With DFT (r2SCAN), we obtain for Ti2Nb2Rh (space group I4/mmm) a plasma energy of 5.27 eV, an rms Fermi velocity ⟨v_F²⟩^(1/2) of 4.41 ×10⁵ m/s, a bulk resistivity × electron mean free path of 8.16 ×10⁻¹⁶ Ω m², a minimum unscreened plasma frequency of 3.11 eV, an ωp,max of 6.06 eV and a resistivity × MFP along the best axis of 6.11 ×10⁻¹⁶ Ω m².
Calculations on C14H18Fe (space group #2) with r2SCAN+rVV10 shifted to the HSE06 gap yield a computed absorption threshold measured from the band-gap energy of 0.37 eV, a photon energy hν at the 10 per micron onset of direct absorption of 3.49 eV, an α_dir(589 nm) of 0.00 per μm and an ideal solar cell efficiency for a 0.5 μm thick absorber with direct absorption only of 2.1 %.
Calculations on NbNiTa (space group #69) with DFT (r2SCAN) yield a modulus of rigidity of 80.7 GPa, a tensile modulus of 215 GPa, a negative ratio of transverse to axial strain of 0.33, a D_calc of 11.9 g/cc, a bulk modulus under hydrostatic loading of 218 GPa and an A^U of 0.24.
With r2SCAN + SOC, we obtain for BaB2Se4 (space group I4/m) a SOC-induced valence-band spin splitting of 0.00 meV, a coefficient α of the SOC-induced valence-band spin splitting of 0.00 eV Å, a spin-orbit-induced spin splitting in the conduction band of 0.00 meV and a conduction band spin splitting parameter αc of 0.00 eV Å.
Calculations on CsCuF6Ge (space group #5) with DFT (r2SCAN) yield a conduction-band density-of-states effective mass of 0.70 mₑ, an effective conduction band density of states (300 K) of 1.5e+19 cm^-3, a CB1–CB2 separation of 3.04 eV, an effective mass of holes of 22 mₑ, a DOS effective mass m*_DOS (holes) of 16 mₑ and a hole effective density of states (Nv) at 300 K of 1.7e+21 cm^-3.
With DFT (r2SCAN), we obtain for Nb5PdTi6 (space group #71) a magnetic moment per atom of 0.0 μB per atom.
With DFT (r2SCAN), we obtain for CaIr2Ti (space group #123) a n(Ti 3d) per atom summed over filled states of 2.8, an occupied Ti 3d band centre relative to EF of -3.09 eV, a n(Ir 5d) per atom summed over filled states of 8.2 and an occupied Ir 5d band centre relative to EF of -2.75 eV.
Calculations on Sc2Ir5InB2 (space group P4/mbm) with DFT (r2SCAN) yield an E_f of -0.8 eV per atom.